* In₁₆O₁₇ (space group #38): strained cells' stresses (r²SCAN) input longitudinal modulus for the AMSET calculation 138 GPa